Calculated properties

formula  symmetry  case  method  remark  density of states within about 0.4 eV of the Fermi level [states/eV per atom]
ordered PtS0.5Se0.75Te0.75  Pm  iodine substituting for tellurium (ITe) (site 2 of 3), with 8.33% iodine  HSE06+D3(BJ)  doubtful: it relaxed to a cell whose proportions differ from the given one's by over 8%  0.231